2H-Ag, (0001)-plane biaxial strain: +1.5%, cell clamped out of plane by PET-OMat-S (machine-learned potential) → frequency of the lowest Γ-point optical mode (negative values denote imaginary frequencies) 69.13 1/cm
tausonite (SrTiO3), biaxial ε_∥ = +1%, (001) plane by GGA-PBEsol → frequency of the lowest Γ-point optical mode (negative values denote imaginary frequencies) -136.9 1/cm, average high-frequency dielectric constant 6.383; vs observed: unstrained SrTiO3 (Pm-3m): electronic permittivity = 6.1 (refractive index squared)
NbSi5C6 in P3m1 by MACE-MPA-0 (machine-learned potential) → frequency of the lowest Γ-point optical mode (negative values denote imaginary frequencies) 87.09 1/cm
BiSbSe2Te, freestanding sheet, in-plane ε_xx = ε_yy = +1% by PET-OMat-S (machine-learned potential) → frequency of the lowest Γ-point optical mode (negative values denote imaginary frequencies) 42.77 1/cm
Ni3S2 in R32, -1.5% biaxial strain in the (0001) plane by MACE-MPA-0 (machine-learned potential) → frequency of the lowest Γ-point optical mode (negative values denote imaginary frequencies) 159.2 1/cm
tetragonal ordered Mg0.5Zn0.5O in P-4m2 by SevenNet-0 (machine-learned potential) → frequency of the lowest Γ-point optical mode (negative values denote imaginary frequencies) 181.0 1/cm
tetragonal cadmium mercury selenide Cd2HgSe3 in I-4m2 by GGA-PBEsol → frequency of the lowest Γ-point optical mode (negative values denote imaginary frequencies) 27.04 1/cm
tetragonal barium gallium tantalum oxide Ba2GaTaO6 in P4/mmm, biaxial ε_∥ = +2.4%, (100) plane by r²SCAN → frequency of the lowest Γ-point optical mode (negative values denote imaginary frequencies) -138.9 1/cm
tetragonal MgGeSi2N4 in I-4 by PET-OMat-S (machine-learned potential) → frequency of the lowest Γ-point optical mode (negative values denote imaginary frequencies) 99.85 1/cm
rhombohedral Sb3As in R-3m, biaxial ε_∥ = -1.5%, (0001) plane by GGA-PBE → frequency of the lowest Γ-point optical mode (negative values denote imaginary frequencies) 43.71 1/cm
SnSSe, freestanding sheet, in-plane ε_xx = ε_yy = +3% by GGA-PBEsol → frequency of the lowest Γ-point optical mode (negative values denote imaginary frequencies) 131.6 1/cm
wurtzite MgTe in P63mc, +1.5% biaxial strain in the (10-10) plane by GGA-PBEsol → frequency of the lowest Γ-point optical mode (negative values denote imaginary frequencies) 36.77 1/cm, average high-frequency dielectric constant 5.579
HfTi2C3 in I4/mmm by MACE-MPA-0 (machine-learned potential) → frequency of the lowest Γ-point optical mode (negative values denote imaginary frequencies) 172.3 1/cm
InGa3N3As in P3m1 by GFN1-xTB (tight binding) → frequency of the lowest Γ-point optical mode (negative values denote imaginary frequencies) 43.68 1/cm
trigonal W2SSeTe2 in P3m1, biaxial ε_∥ = +1.5%, (0001) plane by r²SCAN+D3(BJ) → frequency of the lowest Γ-point optical mode (negative values denote imaginary frequencies) 22.45 1/cm
monoclinic indium aluminum oxide InAlO3 in Cm by MACE-MPA-0 (machine-learned potential) → frequency of the lowest Γ-point optical mode (negative values denote imaginary frequencies) 75.20 1/cm
trigonal ordered NbS1.5Se0.5 in P3m1 by GFN1-xTB (tight binding) (remark: doubtful: it relaxed to a cell whose proportions differ from the given one's by over 8%) → frequency of the lowest Γ-point optical mode (negative values denote imaginary frequencies) -47.57 1/cm
trigonal ordered HgS0.5Se0.5 in P3m1 by GGA-PBEsol → frequency of the lowest Γ-point optical mode (negative values denote imaginary frequencies) 21.11 1/cm
CoVSi2 in P21 by MACE-MPA-0 (machine-learned potential) → frequency of the lowest Γ-point optical mode (negative values denote imaginary frequencies) 147.8 1/cm
InAl2AsBi2 in Cm, on the lattice of InAl2AsSb2 by GGA-PBEsol → frequency of the lowest Γ-point optical mode (negative values denote imaginary frequencies) 17.16 1/cm
diamond (C), uniaxial [001] strain of -3% by DFT-LDA → frequency of the lowest Γ-point optical mode (negative values denote imaginary frequencies) 1346 1/cm
rhombohedral lanthanum yttrium oxide La4Y2O9 in R3, biaxial ε_∥ = -1%, (0001) plane by MACE-MPA-0 (machine-learned potential) → frequency of the lowest Γ-point optical mode (negative values denote imaginary frequencies) 82.18 1/cm
tetragonal magnesium yttrium lutetium oxide MgYLuO4 in I4mm by SevenNet-0 (machine-learned potential) → frequency of the lowest Γ-point optical mode (negative values denote imaginary frequencies) -156.8 1/cm
zinc-blende CdSe in F-43m, biaxial ε_∥ = +1%, (001) plane by MACE-MPA-0 (machine-learned potential) → frequency of the lowest Γ-point optical mode (negative values denote imaginary frequencies) 142.9 1/cm
orthorhombic palladium titanium germanide PdTiGe2 in Pmm2 by MACE-MPA-0 (machine-learned potential) (remark: doubtful: it relaxed to a cell whose proportions differ from the given one's by over 8%) → frequency of the lowest Γ-point optical mode (negative values denote imaginary frequencies) 102.9 1/cm
cubic intermetallic PtCuGa in F-43m by GGA-PBEsol → frequency of the lowest Γ-point optical mode (negative values denote imaginary frequencies) 121.1 1/cm
trigonal lead cadmium tin hydride PbCdSnH2 in P3m1 by r²SCAN → frequency of the lowest Γ-point optical mode (negative values denote imaginary frequencies) -28.24 1/cm
cubic ordered Cd0.75Zn0.25S in P-43m, biaxial ε_∥ = -1%, (001) plane by GGA-PBEsol → frequency of the lowest Γ-point optical mode (negative values denote imaginary frequencies) 52.27 1/cm
cubic Ca3AsBi in Pm-3m by PET-OMat-S (machine-learned potential) → frequency of the lowest Γ-point optical mode (negative values denote imaginary frequencies) -34.53 1/cm
tetragonal InAl2PAs2 in I-4m2 by GGA-PBEsol → frequency of the lowest Γ-point optical mode (negative values denote imaginary frequencies) 62.33 1/cm
tantalum molybdenum selenide TaMoSe4, freestanding sheet, uniaxial strain of -1.5% in the sheet plane, transverse to the shortest primitive vector by GGA-PBE → frequency of the lowest Γ-point optical mode (negative values denote imaginary frequencies) 32.49 1/cm
trigonal BaSb2O6 in P-31m, biaxial ε_∥ = -2.4%, (11-20) plane by GGA-PBEsol → frequency of the lowest Γ-point optical mode (negative values denote imaginary frequencies) 97.72 1/cm, average high-frequency dielectric constant 3.529, static refractive index n(0) averaged over directions 1.879